First-principles data

Q: What does r2SCAN+rVV10 give for titanium in an interstitial position (Ti_i) in orthorhombic antimony selenide (Pnma)?
A: The nearest-neighbor Ti-Se distance (charge state +4) is 2.39 Å, the nearest-neighbor Ti-Se distance (charge state +3) is 2.45 Å, the nearest-neighbor Ti-Se distance (charge state +2) is 2.53 Å, the nearest-neighbor Ti-Se distance (charge state 0) is 2.33 Å, the nearest-neighbor Ti-Se distance (charge state -1) is 2.38 Å and the nearest-neighbor Ti-Se distance (charge state -2) is 2.38 Å.

Q: What does PBEsol on r2SCAN geometries give for Cu on Ti's site at the top of the slip by 1/3[-12-10] on (10-10) in Ti (P63/mmc) (remark: not checked against measurements)?
A: The segregation energy at the site closest to the fault plane (negative = bound) is 0.242 eV and the segregation energy at the lowest-energy site near the fault (negative = bound) is -0.186 eV.

Q: What does r²SCAN give for an O atom (bonded to 2 In, 1 Ga and 1 Zn; 3.13 Å from the defect) at an O vacancy holding one H (charge -1; as H on metal; the missing O was bonded to 1 In, 1 Ga and 1 Zn; nearest metals Ga at 1.8 Å, Zn at 2.5 Å, In at 2.6 Å, Zn at 3.0 Å and In at 3.5 Å) in amorphous 4:2:3 indium-gallium-zinc oxide (remark: such values missed their lab check; a learned potential made the glass; it may ionize in a larger cell; metals trap two of the electrons, and in HSE06 such forms are almost never as stable as charge +1)?
A: The ¹⁷O C_Q is -2.54 MHz and the electric field gradient asymmetry parameter is 0.80.

Q: What does ωB97M-V//ωB97X-D3(BJ) give for the gas-phase dissociation V(O)Et3⁺ (rearranged) → VEt3 + O⁺ (remark: not checked against measurements)?
A: The reaction energy for dissociation at 0 K is 13.78 eV.

Q: What does r²SCAN give for an O atom (bonded to 1 Ga and 3 Zn; 2.70 Å from the defect) at an O vacancy holding one H (charge -1; as H on metal; the missing O was bonded to 2 In and 2 Zn; nearest metals In at 1.7 Å, Zn at 1.9 Å, In at 2.1 Å, Zn at 2.4 Å and Ga at 3.4 Å) in a-InGaZnO4 (cooling rate 3 K/ps) (remark: not checked against measurements; a learned potential made the glass; it may ionize in a larger cell; metals trap two of the electrons, and in HSE06 such forms are almost never as stable as charge +1; without the cell's charged background, about 0.2 eV higher per unit of positive charge; with the core hole its sign may differ)?
A: The initial-state O 1s core-level shift (CLS) from the mean O binding energy in the defect-free film is -0.28 eV and the initial-state O 1s core-level shift (CLS) from the same atom's binding energy in the pristine structure is 0.34 eV.

Task: estimate the GGA-PBEsol result for tantalum disilicide (P6_222) (C40-type, [0001] tensile loading, transverse and shear stresses relaxed) (remark: not checked against measurements; in r2SCAN an instability sets in before the peak).
Answer: nominal tensile strain at the stress maximum 20 %

Q: What does r2SCAN+rVV10 give for an O atom (in CO2; bonded to C; accepting an H bond from N) of reacted CO2 (turned into CH2NO2 (with NH2 from the slab, on Al)) on AlN(0001) with 75% NH2 and 25% NH3 on the top-layer Al sites (at a coverage of 1.00/nm²) (remark: the slab has an unscreened polarization field; other products may be lower)?
A: The O–C bond length is 1.23 Å, the accepted H-bond length (H···acceptor, N donor) is 1.85 Å and the z − z(top heavy atom of the adsorbate-free surface) is 1.8 Å.

Q: What does r2SCAN with HSE06 band edges give for tantalum in an interstitial position (Ta_i) in silicon carbodiimide nitride (Aea2) (remark: a lower state may be missing; spin-orbit coupling matters here, and is left out; less sure for a partly filled d or f shell; a charge may not be stable; an unsure finite-size correction; the carriers may be the host's own; the host's gap may be too narrow)?
A: The transition level ε(3+/4+) measured from the VBM is 0.02 eV and the transition level ε(3+/4+) measured down from the CBM is 5.75 eV.

Task: estimate the r2SCAN+rVV10//rev-vdW-DF2 result for the reaction Ni(tmeda)Cl2(g) + 1/2 CH3OH(g) → Ni(s) + tmeda(g) + 1/2 CO(g) + 2 HCl(g) (tmeda: tetramethylethylenediamine) (remark: this method missed its lab check, putting depositions too far uphill).
Answer: ZPE-uncorrected reaction energy (electronic energies only) 2.31 eV, ΔG at 200 °C with each gas at 1 bar 0.50 eV, ΔG at 300 °C with each gas at 1 bar 0.19 eV and ΔG at 400 °C with each gas at 1 bar -0.12 eV

Q: What does r2SCAN ΔSCF on r2SCAN+rVV10 geometries give for a C atom (in C5H16NSi2; bonded to 3 H and Si; one of 5 alike) of reacted SiMe3(NHSiMe3) (split into C5H16NSi2 (on N and Si) and CH3 (on Si)) on clean (0001) surface of β-Si3N4 (at a coverage of 0.67/nm²) (remark: not checked against measurements; the surface is metastable, as it has a lower form; other products may be lower)?
A: The core-level C 1s binding-energy shift (relative to C bonded to 3 H and Si in gaseous SiMe3(NHSiMe3)) is 0.36 eV, the initial-state part of the C 1s shift (relative to C bonded to 3 H and Si in gaseous SiMe3(NHSiMe3)) is 1.45 eV and the final-state (screening) part of the C 1s shift (relative to C bonded to 3 H and Si in gaseous SiMe3(NHSiMe3)) is -1.09 eV.

Q: What does r²SCAN give for N substituting for O, with H added, near the a-Al2O3/a-InGaZnO4 interface (6.5 Å from interface 1 on the amorphous InGaZnO4 side) (remark: one site in one model; a metastable level in HSE06; the glass itself may hold the carrier; the passivant doesn't stay bonded at the defect; includes a wider rearrangement of the stack; an unsure charge correction; its depth differs with its charge; the same calculation in HSE06 missed its lab check)?
A: The defect level (+6/+5) above EV of a-InGaZnO4 is 1.42 eV and the defect level (+5/+4) above EV of a-InGaZnO4 is 0.73 eV.

Q: What does HSE06-D3(BJ)//r2SCAN+rVV10 give for the reaction O-H* + Ta(NMe2)5 → O-Ta(NMe2)4* + HNMe2 (first ligand exchange) on hydroxylated monoclinic ZrO2(-111), with 4.5 bridging OH per nm² (simulation box cross-sectional area: 1.33 nm2) (remark: not checked against measurements)?
A: The final-state energy with the by-product desorbed, referenced to the isolated reactants is -1.86 eV, the final-state energy with the by-product desorbed, referenced to the isolated reactants (best site found) is -2.50 eV, the energy change on going from infinitely separated reactants to surface-bound products, before any desorb is -2.64 eV and the desorption energy of the gas-phase product is 0.77 eV.

Task: estimate the rev-vdW-DF2 result for atomic F adsorbed on Al/Rh-terminated RhAl(110) precovered with 15.8 Al per nm² (1.01 nm² cell) (remark: this method missed its lab check on clean surfaces; the surface itself rearranges).
Answer: chemisorption or physisorption energy (negative if bound) -5.67 eV and adsorption energy difference from the bare surface (positive if weaker) -0.95 eV

Task: estimate the PBE0-D3(BJ)/SMD//B3LYP-D4 result for the Zr-O cleavage reaction in the wet etch of Zr silicate by aqueous HF2⁻ (model cluster Zr(OSiH3)2(OH)-OSiH3) (3 extra explicit H2O, [etchant] = 1 M, incoming ligand coordinates to the metal first) (remark: this method missed its lab check; another path, with a much lower barrier, may be taken instead; the metal has fewer neighbors than in many solids, so may react far more easily than its film; the metal may hold too few waters; ωB97M-V's barriers on metals are below measured ones; forms with a further bridge, which can be much lower, were left out).
Answer: Gibbs free energy barrier at 25 °C (largest rise from the reactants or any preceding minimum) 56.0 kJ mol⁻¹ and common logarithm of the transition-state theory (TST) rate per bond per second in 1 molar etchant at 25 °C 3.0

Q: What does rev-vdW-DF2 give for diffusion of subsurface F toward the Si/Ti-terminated TiSi(210) surface (axes b < c < a, the most weakly bound atom of an adsorbed layer of 5.1 F atoms/nm² (5 per cell), with the others left on the surface, from its most stable site 2.15 to 4.3 Å deep to that up to 2.15 Å deep) (remark: not checked against measurements)?
A: The overall activation energy (no ZPE) is 0.88 eV, the ZPE correction to the activation energy is -0.02 eV and the frequency factor at 300 °C is 7e+12 s⁻¹.

Q: What does PBEsol on HSE06 geometries give for copper on the zinc site paired with sodium on the zinc site (Cu_Zn–Na_Zn) in wurtzite zinc oxide (charge 0, spin 1, about Cs symmetry, nucleus: Zn with 4 O at 1.95 to 2.03 Å, 3.22 Å from the atom with the most spin, mean of 2 alike)?
A: The zinc-67 nuclear quadrupole coupling constant (NQCC) is 11.1 MHz and the site spin magnetisation (Voronoi-cell integration) is 0.009 electrons.